{"compound": "Ca5CuAu2", "space_group": "Pbam, orthorhombic", "method": "DFT-r2SCAN", "unscreened plasma energy of free electrons [eV]": 2.97, "least unscreened plasma energy over polarisations [eV]": 2.56, "lowest plasmon [eV]": 3.60, "width of clear window above plasmon [eV]": 0.00, "plasmonic quality −ε1/ε2 at 633 nm": 1.2, "sunlight absorbed by an opaque piece [%]": 31}
{"compound": "AgZn", "space_group": "Cm, monoclinic", "method": "DFT-r2SCAN", "mean Bader charge (Ag) [e]": -0.22, "mean Bader charge (Zn) [e]": 0.22}
{"compound": "ordered Au2Ga0.5Al0.5", "space_group": "P2_1/c, monoclinic", "method": "DFT-r2SCAN", "field gradient Vzz (Ga) [×10²¹ V/m²]": -9.46, "field gradient's asymmetry (Ga)": 0.68, "quadrupole coupling size (Ga) [MHz]": 39.1, "highest NQR line (Ga) [MHz]": 21.0, "field gradient Vzz (Al) [×10²¹ V/m²]": 2.71, "field gradient's asymmetry (Al)": 0.79}
{"compound": "CaCuSn", "space_group": "Imm2, orthorhombic", "method": "DFT-r2SCAN", "shear modulus [GPa]": 37.9, "Young's modulus [GPa]": 94.0, "Poisson ratio": 0.24, "density [g/cm³]": 5.56, "hydrostatic bulk modulus [GPa]": 59.8, "universal anisotropy index": 0.17}